Computed values

* OH-terminated amorphous SiO2 (4.1 OH nm⁻²), etch step (*O)2SiF2 + CF2(g) → (*O)SiF2-CF2-*O (CF2 inserting into the Si-O back bond; once the site has reacted with 1 HF), at a site with one Si that starts bonded to F at 1.57, F at 1.58, O at 1.59 and O at 1.61 Å, whose 1.61 Å bond breaks, 1.45 nm² cell: transition-state theory on rev-vdW-DF2//r2SCAN+rVV10 (remark: r2SCAN+rVV10 missed its lab check on barriers; one patch of a glass that a learned potential made; one site of one small amorphous model; the surface is metastable, as it has a lower form) log10 reaction rate (s⁻¹ per free site, from gas, 1 Torr, 25 °C) -4.0, log10 reaction rate (s⁻¹ per free site, from gas, 1 Torr, 250 °C) -1.9, log10 reaction rate (s⁻¹ per free site, from gas, 1 Torr, 600 °C) -0.7, log10(k/s⁻¹) for barrier crossing from the adsorbed state at 25 °C 2.0, log10(k/s⁻¹) for barrier crossing from the adsorbed state at 250 °C 6.0, log10(k/s⁻¹) for barrier crossing from the adsorbed state at 600 °C 8.1
* clean Si(001)-2×1, with its top three layers of Ge, reaction AsH3(g) → AsH2* + H* (dissociative adsorption) at the two atoms of one dimer (bare Ge and bare Ge), 2.36 nm² cell: transition-state theory on RPBE//r2SCAN+rVV10 (remark: r2SCAN+rVV10 missed its lab check on barriers) base-10 logarithm of the per-site rate (s⁻¹, per free site) of barrier crossing from the gas at 1 Torr and 400 °C -2.5, base-10 logarithm of the per-site rate (s⁻¹, per free site) of barrier crossing from the gas at 1 Torr and 600 °C -1.3, base-10 logarithm of the per-site rate (s⁻¹, per free site) of barrier crossing from the gas at 1 Torr and 800 °C -0.5, base-10 logarithm of the per-site rate (s⁻¹, per free site) of barrier crossing from the gas at 1 Torr and 1000 °C 0.0
* H-terminated Si(100)-(2×1) with one H per dimer atom, reaction Si-H* + B2H6 → Si-B2H5* + H2 (ligand exchange on a hydrogen-ended surface), 1.18 nm² cell: transition-state theory on HSE06-D3(BJ)//r2SCAN+rVV10 (remark: not checked against measurements; other bonds change too) base-10 logarithm of the per-site rate (s⁻¹, per free site) of barrier crossing from the gas at 1 Torr and 100 °C -11.5, base-10 logarithm of the per-site rate (s⁻¹, per free site) of barrier crossing from the gas at 1 Torr and 200 °C -8.5, base-10 logarithm of the per-site rate (s⁻¹, per free site) of barrier crossing from the gas at 1 Torr and 300 °C -6.5, base-10 logarithm of the per-site rate (s⁻¹, per free site) of barrier crossing from the gas at 1 Torr and 400 °C -5.1, log10(k/s⁻¹) from the adsorbed state at 100 °C -4.4, log10(k/s⁻¹) from the adsorbed state at 200 °C -0.9
* AlN(10-10), with one NH2 on each top Al and one H on each top N, reaction NH2* + H2S → SH* + NH3 (surface group's replacement), 0.93 nm² cell: transition-state theory on HSE06-D3(BJ)//r2SCAN+rVV10 (remark: not checked against measurements) log10 reaction rate (s⁻¹ per free site, from the gas, 1 Torr, 100 °C) -7.3, log10 reaction rate (s⁻¹ per free site, from the gas, 1 Torr, 200 °C) -5.4, log10 reaction rate (s⁻¹ per free site, from the gas, 1 Torr, 300 °C) -4.2, log10 reaction rate (s⁻¹ per free site, from the gas, 1 Torr, 400 °C) -3.3, log10 of the rate constant of crossing the barrier in s⁻¹ (from an intermediate, 100 °C) -3.0, log10 of the rate constant of crossing the barrier in s⁻¹ (from an intermediate, 200 °C) 0.2
* Si(001)-(2×1):H surface, apart from the reacting sites, reaction SiHCl3(g) → SiHCl2* + Cl* (dissociative adsorption; SiHCl2 goes to the Si atom and Cl to the Ga atom) at the two atoms of one dimer (bare Si and bare Ga), 2.36 nm² cell: transition-state theory on r2SCAN+rVV10 (remark: this method missed its lab check on barriers) base-10 logarithm of the per-site rate (s⁻¹, per free site) of barrier crossing from the gas at 1 Torr and 400 °C 0.2, base-10 logarithm of the per-site rate (s⁻¹, per free site) of barrier crossing from the gas at 1 Torr and 600 °C 0.5, base-10 logarithm of the per-site rate (s⁻¹, per free site) of barrier crossing from the gas at 1 Torr and 800 °C 0.8, base-10 logarithm of the per-site rate (s⁻¹, per free site) of barrier crossing from the gas at 1 Torr and 1000 °C 1.0, log10(k/s⁻¹) from the adsorbed state at 400 °C 8.4, log10(k/s⁻¹) from the adsorbed state at 600 °C 9.2